{"compound": "zirconium(IV) silicate", "space_group": "I4_1/amd, tetragonal", "system": "tantalum interstitial", "method": "DFT-r2SCAN", "remark": "the spin is unsure; a lower state may be missing; this charge state isn't settled", "on-site magnetic moment of Ta in the +4 charge state, integrated over the PAW sphere [μ_B]": 0.49, "on-site magnetic moment of Ta in the +2 charge state, integrated over the PAW sphere [μ_B]": 0.54, "on-site magnetic moment of Ta in the 0 charge state, integrated over the PAW sphere [μ_B]": 0.63, "on-site magnetic moment of Ta in the -2 charge state, integrated over the PAW sphere [μ_B]": 0.52}